Computed values

ωB97M-V//ωB97X-D3(BJ) predicts that gaseous AsOF3 (name: trifluorooxoarsenic) has an energy of the optimised cation relative to the vertically ionised molecule of -0.75 eV and an energy of the relaxed anion relative to the anion at the neutral geometry of -1.59 eV.

ωB97M-V//ωB97X-D3(BJ) gives gaseous WI2 (name: tungsten diiodide) an energy of the optimised cation relative to the vertically ionised molecule of -0.10 eV and an energy of the relaxed anion relative to the anion at the neutral geometry of -0.44 eV.

ωB97M-V//ωB97X-D3(BJ) gives gaseous In(EtCp)Me2 (name: (ethylcyclopentadienyl)dimethylindium) a cation relaxation energy (E_rearranged − E_neutral geometry) of -0.59 eV.

ωB97M-V//ωB97X-D3(BJ) gives gaseous SiMe2(NMe2) (name: (dimethylamido)dimethylsilicon) an energy of the optimised cation relative to the vertically ionised molecule of -1.08 eV and an energy of the relaxed anion relative to the anion at the neutral geometry of -0.62 eV.

ωB97M-V//ωB97X-D3(BJ) gives gaseous Ir(PH3) (name: (phosphine)iridium) an energy of the optimised cation relative to the vertically ionised molecule of -0.16 eV.

ωB97M-V//ωB97X-D3(BJ) predicts that gaseous Zn(tBu) (name: (tert-butyl)zinc) has an energy of the optimised cation relative to the vertically ionised molecule of -0.15 eV and an energy of the relaxed anion relative to the anion at the neutral geometry of -0.02 eV.

ωB97M-V//ωB97X-D3(BJ) predicts that gaseous Zn(SiH3) (name: (silyl)zinc) has an energy of the optimised cation relative to the vertically ionised molecule of -0.28 eV and an energy of the relaxed anion relative to the anion at the neutral geometry of -0.22 eV.

ωB97M-V//ωB97X-D3(BJ) gives gaseous PdH2 (name: palladium dihydride) (remark: a species has a lower, rearranged form) a cation relaxation energy (E_rearranged − E_neutral geometry) of -2.83 eV and an energy of the relaxed anion relative to the anion at the neutral geometry of -0.19 eV.

ωB97M-V//ωB97X-D3(BJ) gives gaseous W(O)Me (name: methyloxotungsten) an energy of the optimised cation relative to the vertically ionised molecule of -0.49 eV and an energy of the relaxed anion relative to the anion at the neutral geometry of -0.01 eV.

ωB97M-V//ωB97X-D3(BJ) gives gaseous TiF4(PH3) (name: tetrafluoro(phosphine)titanium) an E⁺(R_cation) − E⁺(R_neutral) for a cation made of weakly interacting fragments of -1.70 eV and an energy of the optimised anion (weakly bound fragments) relative to the anion at the neutral geometry of -1.05 eV.

ωB97M-V//ωB97X-D3(BJ) gives gaseous SiBr (name: bromosilylidyne radical) an energy of the optimised cation relative to the vertically ionised molecule of -0.14 eV and an energy of the relaxed anion relative to the anion at the neutral geometry of -0.17 eV.

ωB97M-V//ωB97X-D3(BJ) gives gaseous HfF2(OH)2 (name: difluorodihydroxohafnium) an energy of the optimised cation relative to the vertically ionised molecule of -0.80 eV.

ωB97M-V//ωB97X-D3(BJ) gives gaseous Ru(acac)2(CO) (name: bis(acetylacetonato)(carbonyl)ruthenium) an energy of the optimised cation relative to the vertically ionised molecule of -0.33 eV.

ωB97M-V//ωB97X-D3(BJ) gives gaseous WO(NMe2) (name: (dimethylamido)oxotungsten) (remark: a ground state's spin is unsure; spin-contaminated) an energy of the optimised cation relative to the vertically ionised molecule of -0.57 eV.

ωB97M-V//ωB97X-D3(BJ) gives gaseous TiCl3(OiPr) (name: trichloro(isopropoxo)titanium) (remark: the ion is at best metastable) an energy of the optimised cation relative to the vertically ionised molecule of -0.78 eV.

ωB97M-V//ωB97X-D3(BJ) predicts that gaseous TaCl4 (name: tantalum tetrachloride) has an energy of the optimised cation relative to the vertically ionised molecule of -0.51 eV.